First-principles data

- orthorhombic TiO(NO₃)₂ in Cmc2₁: r2SCAN+rVV10 average volume per atom 12 Å3/atom
- orthorhombic CuAlCr₂Rh₂S₈ in Imm2: DFT (r2SCAN) average volume per atom 17 Å3/atom